crystal; theory; remark; result; lab value
F-43m CdS(100) on P-4m2 InGaAs2(001) [zincblende (100)], fit 4; r2SCAN+rVV10 with dielectric-dependent hybrid r2SCAN band edges; not checked against measurements; "valence offset (film less substrate) -1.43 eV; conduction offset (film less substrate) 0.58 eV"; -
amorphous Mg0.8La0.2O1.1 on 4H-SiC; r2SCAN with hybrid band edges; a learned potential made the glass; hole barrier 2.173 eV; -
ZrO2(111) (Fm-3m) grown on KPrTe2(0001) (R-3m); r2SCAN+rVV10; -; "work of separation 0.22 J/m²; shortest distance across 2.96 Å; interface dipole 0.95 eV"; -
I4mm BaSrTi2O6(100) [perovskite (110)] on R3c BiAlO3(11-20); r2SCAN+rVV10 with HSE06 band edges; -; valence offset (film less substrate) -0.11 eV; -
In0.5Ga0.5P/GaAs heterostructure, pseudomorphic on GaAs0.75P0.25(110); HSE06+SOC; -; "electron barrier from the first layer into the second -0.140 eV; hole barrier from the first layer into the second -0.466 eV; calculated first layer's gap 1.984 eV; calculated second layer's gap 1.378 eV"; "the interface of Ga0.5In0.5P with GaAs: valence band offset 262 meV (GaAs's edge is the higher, film, lattice-matched, from band gap difference of 483 meV minus measured conduction band offset, infrared intersubband absorption); the interface of GaAs with In0.5Ga0.5P: conduction band offset 0.12 eV (In0.5Ga0.5P's edge is the higher)"
In0.4375Al0.5625As0.125P0.875/Al0.625Ga0.375As heterostructure, pseudomorphic on GaAs(001); HSE06+SOC; -; "electron barrier from the first layer into the second 0.196 eV; hole barrier from the first layer into the second -0.352 eV; calculated first layer's gap 2.110 eV; calculated second layer's gap 1.955 eV"; -
Fe(100) (Im-3m) grown on Si3N4(10-10) (P63/m); r2SCAN+rVV10; -; "shortest distance across 1.91 Å; interface dipole -2.18 eV"; -
CdS(110) (F-43m) on a CdSnAs2(110) (I-42d) substrate; r2SCAN+rVV10 with HSE06 band edges; not checked against measurements; "valence offset (film less substrate) -1.35 eV; conduction offset (film less substrate) 0.57 eV"; -
Cu3Au(111) on B-ended ZrB2(0001) (aluminium diboride structure); r2SCAN+rVV10; -; "work of separation 3.87 J/m²; work of adhesion (at most twice the metal's surface energy) 3.26 J/m²; contact angle 0 degrees; spacing 1.83 Å"; -
a-Mg0.6Zr0.4O1.4 gate dielectric on 4H-SiC; dielectric-dependent PBE0; a learned potential made the glass; calculated insulator gap 6.017 eV; -
MoIr3 on Ge(110); r2SCAN; -; interface energy 1.22 J/m²; -
FeNi on α-Ga2O3(0001); r2SCAN with HSE06 band edges; this method failed its lab check; "electron barrier 1.26 eV; hole barrier 3.37 eV"; -
Pd5In3/diamond(111) Schottky junction; r2SCAN; -; interface energy 4.51 J/m²; -
Td-MoTe2/single-layer TiS3; r2SCAN+rVV10; -; "unrelaxed work of separation 0.327 J/m²; spacing 3.259 Å; work function of the contact 4.589 eV; change of vacuum level on adding the sheet 0.448 eV"; -
GeS(001) (Pnma) grown on InGaAs2(100) (P-4m2) [zincblende (110)]; r2SCAN+rVV10; -; "work of separation 0.43 J/m²; shortest distance across 2.49 Å; interface dipole -0.01 eV"; -
Cs2PtCl6(100) (Fm-3m) grown on MgCN2(01-12) (R-3m); r2SCAN+rVV10; -; "work of separation 0.19 J/m²; shortest distance across 3.08 Å; interface dipole -0.37 eV"; -
ZnO/Cd0.25Zn0.75O heterostructure, pseudomorphic on Cd0.125Zn0.875O(10−10); HSE06+SOC; -; "electron barrier from the first layer into the second -0.473 eV; calculated first layer's gap 2.401 eV; calculated second layer's gap 1.921 eV"; -
Fm-3m LaBi(100) on R-3m KLaTe2(10-14); r2SCAN+rVV10 with HSE06 band edges; this method failed a lab check: a barrier's change between two metals on one substrate; "electron barrier 0.59 eV; hole barrier 1.37 eV"; -
Pnnm Ti2Se(010) on P21/c Ag2SiS3(10-1); r2SCAN+rVV10; this method failed a lab check: work of separation; work of separation 2.18 J/m²; -
In0.3125Ga0.6875As0.0625P0.9375/AlAs heterostructure, pseudomorphic on AlAs(001); HSE06+SOC; -; "electron barrier from the first layer into the second -0.066 eV; hole barrier from the first layer into the second 0.194 eV; calculated first layer's gap 1.864 eV; calculated second layer's gap 1.992 eV"; -
AuZn(110) (Pm-3m) grown on Zr2Ni(211) (I4/mcm); r2SCAN+rVV10; -; "work of separation 3.44 J/m²; shortest distance across 2.42 Å; contact potential 0.87 eV"; -
DyNiSb(100) (F-43m) grown on LaOF(001) (P4/nmm); r2SCAN+rVV10; -; "work of separation 1.29 J/m²; shortest distance across 2.22 Å; interface dipole 0.32 eV"; -
V/3C-SiC(100) Schottky junction; r2SCAN with HSE06 band edges; this method failed its lab check; "electron barrier 0.00 eV; hole barrier 2.22 eV"; -
Li3As(10-11) (P63/mmc) on a CaSe(100) (Fm-3m) substrate; r2SCAN+rVV10 with HSE06 band edges; -; "valence offset (film less substrate) 1.49 eV; conduction offset (film less substrate) -0.27 eV"; -